Task: estimate the HSE result for Fe on In's site with added H near the interface of amorphous HfO2 on amorphous In2O3 (3.0 Å into the amorphous In2O3 from interface 1) (remark: one site in one model; a metastable level; the glass itself may hold the carrier; not checked against measurements).
Answer: defect level (+2/+1) above E_V of a-In2O3 1.21 eV

Q: What does PBEsol ΔSCF on r2SCAN+rVV10 geometries give for a C atom (bonded to H, 2 C and Zr; one of 5 alike) of intact adsorbed ZrCp(NMe2)3 on structurally distorted (100)-oriented cubic TaN with a bare surface (surface concentration Γ = 0.65 nm⁻²) (remark: its lab check passed, but had no case like this; the thin slab distorts; the surface is metastable, as it has a lower form; the slab is probably too thin, so it may be 0.4 eV off; the hole is probably overscreened in this small cell; a charge-transfer final state, so the main line may lie higher)?
A: The E_B(C 1s) (E_F = 0, calibrated to one experimental line) is 285.36 eV.

Q: What does r2SCAN with HSE06 band edges give for Mo on Ga's site in Ga7AlAs8 (F-43m) (an ordered alloy, on the 4a site with 4 As neighbours at a mean 2.46 Å)?
A: The most positive thermodynamically stable charge state is 1 e and the lowest stable charge state q is -1 e.

Q: What does ωB97X-D3(BJ) give for the gas-phase protolysis Ti(OH)2Br2 + H2O → Ti(OH)3Br + HBr?
A: The activation entropy ΔS‡ at 298 K and 1 bar for the singlet pathway from isolated reactants is -148.2 J/(mol K) and the zero-point energy correction to the activation enthalpy from separated reactants (singlet pathway) is -5.3 kJ/mol.

Task: estimate the r2SCAN+rVV10 result for the reaction OH* + aniline → NHPh* + H2O (surface group's replacement) on hydroxylated hexagonal-phase La2O3 (0001) (OH coverage = 10.0 nm⁻²) (cell cross-section 1.20 nm² parallel to the surface) (remark: not checked against measurements; a higher saddle may lie on the way; the barrier may be largely the molecule's release from another site; the product isn't quite the equation's; the saddle covers only part of the step; the saddle may be that of another motion).
Answer: relative energy of the transition state (zero = separated reactants) -0.01 eV and E_a,rev (from adsorbed products) 0.20 eV

Task: estimate the r2SCAN+rVV10 result for the band of the symmetric Mo-C stretch of C bonded to Co, three Mo and O (mixed with the skeletal bend at C bonded to Co, three Mo and O; one mode per cell) at the reacting site after the step CoCp(CO)2 → Co(C5H5)(CO)* + CO* on Mo(110) (clean) (cell covering 1.1 square nanometres) (remark: such values missed their lab check in r2SCAN+rVV10; the product may have lower forms).
Answer: wave number (harmonic) 603 cm⁻¹ and harmonic frequency with H replaced by D 599 cm⁻¹

Task: estimate the r2SCAN molecular dynamics result for the recoil ejection of MoO2 from the surface of 1L MoS2 with 2.9 O_S substitutions per nm² (Mo at z_top − 1.66 Å (z_top = highest atom), MoO2 kicked as one unit along the outward normal with its shared ligands, bonded to the surface via 4 Mo-S and 4 O-Mo, A = 1.40 nm², T = 0 K, 19.18 eV recoil, single trajectory).
Answer: ΔPE at 122.3 fs 12.66 eV, ΔPE at 154.09 fs 12.40 eV, ΔPE at 190.76 fs 13.03 eV, ΔPE at 241.93 fs 13.36 eV, ΔPE at 298.08 fs 14.69 eV and ΔPE at 354.88 fs 13.84 eV

Task: estimate the harmonic transition-state theory on r2SCAN+rVV10//rev-vdW-DF2 result for the reaction SiClN(C(CH3)(NCH(CH3)2))(CH(CH3)2)* → SiN(C(CH3)(NCH(CH3)2))(CH(CH3)2)* + Cl* on Ni/Si-terminated NiSi(010) (axes b < a < c) (remark: the same calculation in rev-vdW-DF2 missed its lab check on barriers; the surface itself rearranges).
Answer: log10 of the backward rate constant in site⁻¹ s⁻¹ at 300 °C and unit coverages 2.3

Q: What does HSE give for a Si dangling bond (backed by three O) with added O near the interface of SiO2 on Si0.75Ge0.25(110) strained to Si (4.3 Å into the amorphous SiO2 from interface 2) (remark: one site in one model; the site was built around H, so may be tight; a lower structure may be missing; not checked against measurements)?
A: The ΔE(passivation) with O2 molecules as the source or sink of atoms, for ε_F at midgap in Si0.75Ge0.25 (negative values exothermic) is -2.84 eV and the passivation reaction energy (negative if exothermic) from H2O, releasing H2 (Fermi level at mid-gap of Si0.75Ge0.25) is -0.23 eV.

Task: estimate the PBEsol on r2SCAN geometries result for an extra K atom in amorphous MoN (relaxed from the largest voids, mean over sites) (remark: the same calculation in r2SCAN missed its lab check; a learned potential made the glass; other atoms move most in some hops; the glass settled further at some sites; an estimate, as the glass settled further at some sites; single hops understate the barrier to diffusion).
Answer: solution energy at the transition state of the lowest-barrier hop (bulk K reference) 3.70 eV

Task: estimate the r2SCAN+rVV10 result for lone Au adatom on a suspended 1H-MoS2 sheet, one layer thick, strained 4% in biaxial tension, with two nearest S vacancies on opposite surfaces (remark: not checked against measurements; leaving the opening costs more).
Answer: trans-sheet penetration energy barrier measured from the as-landed position 1.04 eV

Task: estimate the r²SCAN result for a Cd dopant on an Al site in ScAl (Pm-3m) (Δμ_i ≤ 0 and vacancy E_f ≥ 0 as the only bounds on the rich limits, no limits from other compounds) (remark: not checked against measurements).
Answer: solution energy of Cd under Sc-rich conditions, relative to bulk Cd -0.65 eV and solution energy of Cd under Al-rich conditions, relative to bulk Cd 0.33 eV

Q: What does r²SCAN give for a substitutional K atom in metallic rhodium (Rh) (Fm-3m) (remark: not checked against measurements)?
A: The heat of solution of K from bulk potassium is 4.35 eV.

Q: What does HSE06 on r2SCAN geometries give for one excess Rh atom in amorphous carbon hydrogenated to 36 at.% H (net charge +1, Fermi energy at midgap, cell average over ground-state sites) (remark: not checked against measurements; the glass is a bond-switching model; the glass settled further in some cells)?
A: The dissolution energy with respect to a free Rh atom is -1.93 eV.

Q: What does HSE give for a vacancy–La defect pair (V_O–La_Al) in sapphire (aluminium oxide) (charge +1, spin 1/2, about C1 symmetry, nucleus: O with 4 Al at 1.85 to 1.98 Å, 1.95 Å from the atom with the most spin)?
A: The PAW-sphere p spin population of the atom is 0.033 electrons.

Task: estimate the r²SCAN result for a K dopant on a Pb site in orthorhombic perovskite lead zirconium oxide (Pbam) (Wyckoff position 4h, coordinated by 8 O at 2.73 Å on average).
Answer: net atomic charge of K from Bader analysis, defect charge state +1 0.84 e and net atomic charge of K from Bader analysis, defect charge state -1 0.83 e

Q: What does DD-PBE0 on HSE06 geometries give for a C–C defect pair (C_N–C_N) in hexagonal boron nitride (at the measured lattice, charge -1, spin 1/2, about C2v symmetry, nucleus: B with 2 N at 1.45 to 1.46 Å and 1 C at 1.48 Å, 1.48 Å from the atom with the most spin, mean of 2 alike)?
A: The ¹¹B isotropic HFCC is -10.6 MHz, the dipolar hyperfine coupling T of ¹¹B (A∥ = a_iso + 2T) is -1.91 MHz, the ¹¹B quadrupolar coupling constant C_Q is 4.07 MHz and the net spin within the atom's Voronoi cell is 0.040 electrons.

Q: What does PBEsol ΔSCF on r2SCAN+rVV10 geometries give for a C atom (in C3H9Si; bonded to 3 H and Si; one of 3 alike) of reacted SiMe3F (split into C3H9Si (on O) and F (on Hf)) on clean m-HfO2(-111) (surface concentration Γ = 0.76 nm⁻²) (remark: not checked against measurements; other products may be lower)?
A: The core-level C 1s binding-energy shift (relative to C bonded to 3 H and Si in gaseous SiMe3F) is -0.89 eV.

Q: What does r2SCAN+rVV10 give for the reaction AsH3(g) → AsH2* + H* (dissociative adsorption; AsH2 goes to the Al atom and H to the N atom) at two bonded surface atoms (bare Al and bare N) on pristine (11-20) facet of AlN (calculated in a cell of 1.07 square nanometers) (remark: charges from the smooth valence density)?
A: The Bader charge on the reacting N atom in the transition state is -2.18 e, the Bader charge on the reacting Al atom in the transition state is 2.37 e, the Bader charge on the reacting As atom in the transition state is 0.24 e and the Bader charge on the reacting H atom in the transition state is 0.12 e.

Task: estimate the r²SCAN result for a Ga atom (bonded to 4 O at 1.78 to 1.92 Å) in amorphous Ga-Zn oxide (Ga:Zn = 5:1) (defect-free, quenched sample 3) (remark: such values missed their lab check; a learned potential made the glass).
Answer: NQCC C_Q for Ga-71 26.3 MHz and asymmetry parameter of the nuclear quadrupole interaction 0.34

Task: estimate the TASK result for O-site N with added H close to the a-Al2O3/a-InGaZnO4 interface (at a depth of 2.7 Å in amorphous InGaZnO4 from interface 2) (remark: one site in one model; one charge is only metastable; the glass itself may hold the carrier; the passivant doesn't stay bonded at the defect; includes a wider rearrangement of the stack; an unsure charge correction; its depth differs with its charge; the same calculation in HSE06 missed its lab check).
Answer: defect level (+4/+3) above E_V of a-InGaZnO4 -0.03 eV

Q: What does ωB97X-D3(BJ) give for the gas-phase abstraction Pt(CH3)3Cp + O → Pt(CH2)(CH3)2Cp + OH?
A: The charge on Pt in the first product from Hirshfeld population analysis is 0.50 e, the length of the newly formed O–H bond in the second product is 0.98 angstrom, the O-H Mayer BO (bond formed, product 2) is 0.99 and the Hirshfeld partial charge q(O) in the second product is -0.17 e.

Task: estimate the HSE06 ΔSCF result for a Si atom (bonded to 4 N at 1.70 to 1.89 Å; 2.8 Å from the defect's centre; 2.2 Å into the amorphous Si3N4 from the interface at the Ga face (0001) of GaN) at an N dangling bond (backed by two Si) (charge 0; spin moment 1 μB; 3.3 Å into the amorphous Si3N4 from the interface at the Ga face (0001) of GaN) in a stack of Si3N4/GaN (polar faces) (remark: atoms' shifts narrowly missed their lab check; one small model of the interface; the mean of any spin-split line; the frozen core made Si's shifts 12% too large in test molecules).
Answer: Si 2p binding energy shift with respect to the same atom without the defect 0.03 eV

Task: estimate the r²SCAN result for a Si dangling bond (backed by three Si, a centre of the Pb family) with added F near the interface of SiO2/Si(001) (model 2) (in the silicon, 1.1 Å away from interface 1) (remark: one site in one model; the site was built around H, so may be tight; a lower structure may be missing; not checked against measurements).
Answer: binding energy of F relative to a free F atom (positive if bound), charge state 0 before and after binding 5.59 eV, binding energy E_b with respect to a free F atom (E_F at the Si VBM, E_b > 0 if bound) 5.59 eV, binding energy relative to an isolated F atom with the Fermi level at Si midgap (positive = bound) 5.59 eV and E_b vs. free F atom (E_F = E_C of Si, positive if bound) 5.56 eV